Simulation summary

We ran r2SCAN+U on Sc4FeMn3Cu4Lu4O20 [Pm] and found that its mass density is 6.17 g/cm3 and its energy relative to competing phases is 25 meV atom⁻¹.

We ran DFT-r2SCAN on the indium titanium nitride In3Ti2N5 [Cmc21] and found that its mass density is 5.56 g/cm3, its energy relative to competing phases is 236 meV atom⁻¹ and its cohesive energy is 4.66 eV per atom.

When GaGeF7 [Pnna] is calculated with r2SCAN+rVV10, the mass density is 4.03 g/cm3, the energy relative to competing phases is 15 meV atom⁻¹ and the cohesive energy is 4.20 eV per atom.

When the ruthenium iridium oxide RuIrO5 [Cmc21] is calculated with r2SCAN+rVV10, the mass density is 8.01 g/cm3, the cohesive energy is 4.95 eV per atom and the DOS at E_F is 0.381 per eV per atom.

We ran r2SCAN+rVV10 on RuO3 [P21/c] and found that its mass density is 5.77 g/cm3, its cohesive energy is 4.63 eV per atom and its DOS at E_F is 0.429 per eV per atom.

We ran r2SCAN+U on Ce2Cl5F2 [Cmmm] and found that its mass density is 3.05 g/cm3 and its energy relative to competing phases is 46 meV atom⁻¹.

When the barium manganese tantalum oxide Ba3Mn2Ta2O12 [Pn-3m] is calculated with r2SCAN+U, the mass density is 7.29 g/cm3 and the energy relative to competing phases is 114 meV atom⁻¹.

We ran r2SCAN+rVV10 on the indium antimonide InSb [Pa-3] and found that its mass density is 6.24 g/cm3, its energy relative to competing phases is 71 meV atom⁻¹, its cohesive energy is 2.85 eV per atom and its DOS at E_F is 0.03 per eV per atom. In experiments on InSb (F-43m), the density is 5.78 g/cm³ (300 K) and the cohesive energy is 523 kJ/mol (enthalpy of atomization).